DFT results

With a search for surface states (r2SCAN), we obtain for Al2As2MgTe (Cmc2_1, No. 36) a calculated surface Eg with a semi-local functional of 2.17 eV. Calculations on MgGeP2 (I-42d) with a search for surface states (r2SCAN+rVV10) (remark: may differ on a face or cut of like energy) yield a calculated surface Eg with a semi-local functional of 1.16 eV. Calculations on O4PoTe (Pnma, No. 62) with a search for surface states (r2SCAN+rVV10) (remark: may differ on a face or cut of like energy) yield a calculated surface Eg with a semi-local functional of 3.14 eV. With a search for surface states (r2SCAN), we obtain for antiperovskite Ca3NP (Pnma, No. 62) (remark: may differ on a face or cut of like energy) a calculated surface Eg with a semi-local functional of 0.73 eV. With a search for surface states (r2SCAN), we obtain for Ga2Ge2O7 (P2/m, No. 10) (remark: may differ on a face or cut of like energy) a calculated surface Eg with a semi-local functional of 1.36 eV. Calculations on In6S7 (P2_1/m, No. 11) with a search for surface states (r2SCAN) (remark: may differ on a face or cut of like energy) yield a calculated surface Eg with a semi-local functional of 0.55 eV. With a search for surface states (r2SCAN), we obtain for Ga2GeO5 (Pnnm, No. 58) a calculated surface Eg with a semi-local functional of 1.82 eV. Calculations on CaO9Si4 (P2_1, No. 4) with a search for surface states (r2SCAN) yield a calculated surface Eg with a semi-local functional of 5.33 eV. With a search for surface states (r2SCAN+rVV10), we obtain for AsMg12N4Sb3 (P4/mmm, No. 123) (remark: may differ on a face or cut of like energy) a calculated surface Eg with a semi-local functional of 1.03 eV.